compound & symmetry & system & functional & remark & ΔEf [eV/atom] \\
\hline
tetragonal Ni4Zr3As2Sb2 & I-42m, No. 121 & - & r²SCAN & - & -0.75 \\
monoclinic Zr-Cu-Al compound Zr3Cu4Al2 & C2/m, No. 12 & - & HSE06 & doubtful: it includes the strain energy of another functional's geometry & -0.27 \\
Sc2ZrAl5 & I4/mmm & - & r²SCAN & - & -0.50 \\
rhombohedral CuPtF6 (copper platinum fluoride) & R-3, No. 148 & - & r2SCAN+rVV10 & doubtful: it includes the strain energy of another functional's geometry & -1.65 \\
tetragonal W-Ir-Rh-Al compound W2Ir3RhAl2 & I4mm, No. 107 & - & PBEsol & - & -0.62 \\
tetragonal Ca-La-Zn compound CaLaZn & I4mm, No. 107 & - & SG4 & doubtful: it includes the strain energy of another functional's geometry & -0.13 \\
Ba2In3Bi2 & C2/m & - & r²SCAN & doubtful: it includes the strain energy of another functional's geometry & -0.60 \\
orthorhombic CsH2I & Pmmn, No. 59 & - & r²SCAN & - & -0.93 \\
tetragonal Ca-Ni-Sn compound CaNi4Sn6 & I-42m, No. 121 & - & r²SCAN & - & -0.23 \\
tetragonal Mo-Ru-Al compound MoRu3Al2 & P4/mmm, No. 123 & - & MACE-MPA-0 (machine-learned potential) & - & -0.49 \\
cubic Sc-Ru-Ni-Zn compound ScRuNiZn & F-43m, No. 216 & - & SevenNet-0 (machine-learned potential) & - & -0.40 \\
monoclinic InK4BrCl4 & Cm, No. 8 & - & vdW-DF2 & doubtful: it includes the strain energy of another functional's geometry & -2.16 \\
orthorhombic Au2Sn2Sb (gold tin antimonide) & Cmc2_1, No. 36 & - & HSE06 & doubtful: it includes the strain energy of another functional's geometry & -0.02 \\
tetragonal Cd2SSe & I-42d, No. 122 & - & PBEsol & - & -0.59 \\
monoclinic MoTaS2Te2 & Pm, No. 6 & - & rVV10 & - & -0.61 \\
tetragonal WRb2ClBr5 & I4mm, No. 107 & - & PBEsol & - & -1.21 \\
tetragonal CuPdAsO & P4/nmm, No. 129 & - & LDA & doubtful: it includes the strain energy of another functional's geometry & -0.31 \\
In3Ga2As2Sb3 & R3m & - & SOGGA & doubtful: it includes the strain energy of another functional's geometry & -0.08 \\
tetragonal Al2PAs & I-42d, No. 122 & - & MS-PBEl & - & -0.63 \\
tetragonal V-Rh compound VRh8 & I4/mmm, No. 139 & - & MS1 & doubtful: it includes the strain energy of another functional's geometry & -0.20 \\
rhombohedral Y2GeCl2 & R-3m, No. 166 & atomically thin sheet, 1 layer & LDA & doubtful: it includes the strain energy of another functional's geometry & -1.80 \\
CoPdNi4 & P3m1 & - & PBEsol & - & 0.06 \\
GaAl4As2Sb3 & I-4m2 & - & PET-OMat-S+D3(BJ) (machine-learned potential) & - & -0.15 \\
BaAg2SiSe2Te2 & Fmm2 & - & HSE06 & - & -0.79 \\